Computed values

Fe5 Pd2 Pt5 (C2/m), (100) surface plane, 18.1 Å thick; r²SCAN; E_vac − EF 4.7 eV
Ag1 Se1 Y2 (Cmcm), (110) surface plane, 11.7 Å thick; GGA-PBEsol; specific surface energy 1.2 J m⁻²
In1 Pd8 Sn2 (Immm), neutral point defect V_{Sn}, 33-atom supercell, elemental reference states; r²SCAN; formation enthalpy 3.3 eV
FeCo8Ni (Pm), Zn substituting for Fe, 1 in 4; PET-OMat-S (machine-learned potential); substitution energy 0.0 eV
CaCu2Au2Al8 (C2/m); GGA-PBEsol; density of states within about 0.4 eV of the Fermi energy 0.240 states/eV per atom
Cr3 Fe1 Mo2 (R-3m), substitutional vanadium impurity at the molybdenum site, on 1 of 8 sublattice sites; GGA-PBEsol; density of states within about 0.4 eV of the Fermi energy 1.379 states/eV per atom
Ni7 Ta1 (Fm-3m), neutral point defect Ni_{Ta}, 32-site supercell, μ_Ta at the Ta-rich limit; mBEEF (remark: doubtful: it includes the strain energy of another functional's geometry); formation enthalpy 1.2 eV
Ag2 Cu1 P1 Te4 (I-4); HSE; theoretical widest DOS gap near the Fermi level EF 0.543 eV; theoretical energy gap between occupied and unoccupied states 0.543 eV
K4 O4 Th1 (C2/m), (010) surface plane, 5.6 Å thick; SevenNet-0 (machine-learned potential); specific surface energy 0.6 J m⁻²
CaV2Ga4 (I4/mmm), (101) surface, 8.1 Å film; r²SCAN; E_vac − EF 4.7 eV
Al5 As6 Ga3 Sb2 (R3m); BEEF-vdW; elastic stiffness constant C33 117.9 GPa; elastic stiffness constant C44 30.91 GPa; Hill-averaged Poisson ratio 0.246; Vickers hardness predicted by an empirical model 5.202 GPa
TaTiNi10 (C2/m); SOGGA; density of states within about 0.4 eV of the Fermi energy 1.013 states/eV per atom; TaNi5–TiNi5 mixing energy (Cmmm endmembers as reference) -0.801 meV per atom
Nb1 Ni2 Rh1 (Pmmn), (001) surface plane, 9.2 Å thick; HSE; theoretical band-gap energy 0.0 eV
Cd3 S1 Te2 (P3m1), (11-20) surface plane, 4.4 Å thick; HSE; electron affinity (EA) 3.2 eV
C16 Ge2 K6 N18 Pt3 (P1), two solute atoms near each other; HSE; closest separation of the Ge atom pair 3.390 Å
Nb1 O4 V1 (C2/m), (001) surface plane, 12.5 Å thick; HISS; total magnetic moment per atom 0.3 Bohr magnetons per atom
Mg1 Sb1 Zr1 (I4/mmm), (001) surface plane, 14.7 Å thick; HSE; E_vac − EF 3.5 eV
Pd2NiSe4 (Imma); optPBE-vdW; density of states within about 0.4 eV of the Fermi energy 0.553 states/eV per atom
In2GaAs2Sb (C2/m); r²SCAN; density of states within about 0.4 eV of the Fermi energy 0.442 states/eV per atom
Au1 Pd3 Sn6 (R-3m), (11-20) surface plane, 8.8 Å thick; rev-vdW-DF2 (remark: doubtful); density of states within about 0.2 eV of the Fermi energy 0.448 states/eV per atom
Au1 Cu2 Pd2 (Cmcm); r²SCAN; bulk modulus K 169 GPa
Ag4 Pt7 (C2/m), (001) surface plane, 13.4 Å thick; r2SCAN+SOC (remark: doubtful: it includes the strain energy of another functional's geometry); specific surface energy 1.6 J m⁻²
PtZnIn (F-43m), (110) surface, 6.5 Å film; HSE; theoretical band-gap energy 0.0 eV
AlGeTe3 (P-31m); rVV10; theoretical min. direct gap 0.796 eV
Ag2 F6 Ir1 (P-31m), point defect Pb_{Ag}, on 1 of 6 sublattice sites; HSE; density of states within about 0.4 eV of the Fermi energy 0.149 states/eV per atom; spin polarization near the Fermi level -100 %; cell spin magnetic moment 2 μ_B; largest on-site spin moment 0.416 μ_B
Mo2 Ni1 Ti3 (P4/mmm), neutral point defect V_{Ti} (8-fold site), 24-atom supercell, elemental reference states; LDA (remark: doubtful: it includes the strain energy of another functional's geometry); formation enthalpy 4.4 eV
Au4 In1 (I4/m), (100) surface plane, 9.9 Å thick; r²SCAN; density of states within about 0.2 eV of the Fermi energy 0.286 states/eV per atom
C1 Cr1 N1 Nb1 (P4/mmm), neutral point defect V_{C}, 32-atom supercell, elemental reference states; HSE (remark: doubtful: it includes the strain energy of another functional's geometry); formation enthalpy 0.5 eV
Mg2YNi (Cmcm); HSE; density of states within about 0.2 eV of the Fermi energy 0.470 states/eV per atom
aluminum nitride (P-6m2); HSE; theoretical band-gap energy 3.1 eV; vs measured: AlN (phase not stated): band gap = 6.2 eV (extrapolated to 0 K, Varshni fit)
magnesium oxide (Fm-3m), substitutional vanadium impurity at the magnesium site, on 1 of 27 sublattice sites; PBEsol+DMFT; highest long-lived on-site d-electron moment in the paramagnetic (PM) phase 2.920 μ_B; maximum instantaneous local moment of a d shell 2.991 μ_B
Co1 Pt1 (P-3m1), (10-10) surface plane, 6.9 Å thick; EAM (force field); specific surface energy 2.2 J m⁻²